r2SCAN ΔSCF on r2SCAN+rVV10 geometries gives a Ge atom (bonded to 4 F, and to O of the surface) of intact adsorbed GeF4 on hydroxylated α-Al2O3(0001) (15.3 bridging OH/nm²) (adsorbed at a surface density of 0.73 × 10¹⁴ per cm²) (remark: not checked against measurements; a 3p hole stands in for the 3d one) a Ge 3d5/2 CLS in the initial-state approximation, relative to Ge bonded to 4 F in an isolated GeF4 molecule of -2.15 eV.